Calculated properties

monoclinic In2GaAlTe4 (indium gallium aluminum telluride) (C2) | r²SCAN+rVV10+SOC (remark: doubtful: it includes the strain energy of another functional's geometry) | energy of formation: -0.31 eV/atom
HfTi2Te6 (P-31m), sheet, 1 layer | r²SCAN+D3(BJ) | energy of formation: -0.76 eV/atom
rhombohedral Ti4N3 (titanium nitride) (R-3m) | MACE-MPA-0 (machine-learned potential) | energy of formation: -1.60 eV/atom
rhombohedral germanium phosphide (R3m), freestanding sheet, layer number N = 1 | PET-MAD-S 1.6 (machine-learned potential) (remark: doubtful: it includes the strain energy of another functional's geometry) | energy of formation: -0.01 eV/atom
monoclinic Be2ZnCdSi4P8 (C2) | optB86b-vdW (remark: doubtful: it includes the strain energy of another functional's geometry) | energy of formation: -0.22 eV/atom
GaAlSTe2 (Cc) | MS2 (remark: doubtful: it includes the strain energy of another functional's geometry) | energy of formation: -0.57 eV/atom
hexagonal NbCr6SnGe5 (niobium chromium tin germanide) (P-6m2) | GGA-PBEsol | energy of formation: -0.05 eV/atom
SrPtCuAs2 (P4/nmm) | GGA-PBEsol | energy of formation: -0.70 eV/atom
rhombohedral In5AsSb4 (R-3m) | GGA-PBEsol | energy of formation: -0.01 eV/atom
RuAl5 (I4/mcm) | LDA (remark: doubtful: it includes the strain energy of another functional's geometry) | energy of formation: -0.33 eV/atom
Nb4TeS5 (Cm) | GGA-PBEsol | energy of formation: -1.04 eV/atom
BaTiO3 (C2/m) | SevenNet-0 (machine-learned potential) | energy of formation: -3.09 eV/atom; vs measured: BaTiO3 (P4mm): formation enthalpy -1659.8 kJ/mol (298 K)
rhombohedral Cd4HgSe5 (cadmium mercury selenide) (R3m) | LDA (remark: doubtful: it includes the strain energy of another functional's geometry) | energy of formation: -0.46 eV/atom
Y2CI2 (R-3m), sheet, 1 layer | r²SCAN+D3(BJ) | energy of formation: -1.35 eV/atom
monoclinic Mg2Y6C (magnesium yttrium carbide) (C2/m) | OFR2 (remark: doubtful: it includes the strain energy of another functional's geometry) | energy of formation: -0.20 eV/atom
trigonal Hf3W3C4Si2 (P3m1) | HSE06 | energy of formation: -0.39 eV/atom